DFT results

Fe2Pd8Te [C2/m] by r2SCAN => formation energy -0.17 eV per atom
TlCeO(PO4) [C2/c] by r2SCAN => formation energy -2.62 eV per atom
rubidium strontium neptunium telluride (Rb<sub>2</sub>SrNpTe<sub>4</sub>) [P2/m] by r²SCAN+rVV10 => formation energy -1.44 eV per atom
EuLiAsS<sub>3</sub> [P2<sub>1</sub>/c] by r2SCAN => formation energy -1.29 eV per atom
RePbO<sub>4</sub>F [C2/m] by r²SCAN+rVV10 => formation energy -1.87 eV per atom
Dy-Zn compound DyZn<sub>12</sub> [I4/mmm] by r2SCAN => formation energy -0.22 eV per atom
Mg-Ti-Zn-In compound MgTiZnIn [Pmmm] by r2SCAN => formation energy -0.19 eV per atom
rubidium thallium silver bromide (Rb<sub>4</sub>Tl<sub>3</sub>AgBr<sub>8</sub>) [R-3m] by r²SCAN+rVV10 => formation energy -1.36 eV per atom
Bi<sub>2</sub>SbSe<sub>4</sub> [C2/m] by r²SCAN+rVV10 => formation energy -0.25 eV per atom
cesium copper rhodium chloride (CsCuRhCl<sub>6</sub>) [C2] by r²SCAN+rVV10 => formation energy -1.18 eV per atom
lanthanum cobalt platinum arsenide (La<sub>2</sub>CoPt<sub>3</sub>As<sub>4</sub>) [P-4m2] by r2SCAN => formation energy -0.97 eV per atom
barium strontium molybdenum oxide (Ba<sub>2</sub>SrMoO<sub>6</sub>) [Fm-3m] by r2SCAN => formation energy -2.85 eV per atom
Sr8P5Br [I-4] by r²SCAN+rVV10 => formation energy -1.46 eV per atom
Sr-Ni-Zn compound SrNi<sub>2</sub>Zn<sub>2</sub> [I4/mmm] by r2SCAN => formation energy -0.12 eV per atom
Cs3PuCl7 [Cm] by r²SCAN+rVV10 => formation energy -2.29 eV per atom
Ta-W compound Ta<sub>3</sub>W [P2/m] by r2SCAN => formation energy -0.04 eV per atom
PrGa6 [P4/nbm] by r2SCAN => formation energy -0.39 eV per atom
calcium yttrium palladium arsenide (CaYPd<sub>5</sub>As<sub>2</sub>) [P4/mmm] by r2SCAN => formation energy -0.78 eV per atom
Sc-Ni-Cu compound ScNiCu [Cmcm] by r2SCAN => formation energy -0.35 eV per atom
Y-Mg-Ir compound YMgIr<sub>4</sub> [F-43m] by r2SCAN => formation energy -0.59 eV per atom
plutonium platinum silicide (PuPt<sub>2</sub>Si<sub>2</sub>) [P4/nmm] by r2SCAN => formation energy -1.05 eV per atom
barium nickel silicide (Ba<sub>2</sub>NiSi<sub>3</sub>) [Fmmm] by r2SCAN => formation energy -0.48 eV per atom
Ga<sub>2</sub>IrNiCo<sub>2</sub>Fe<sub>2</sub> [P-4m2] by r2SCAN => formation energy -0.30 eV per atom
KLiMgO2 [C2/m] by r2SCAN => formation energy -2.13 eV per atom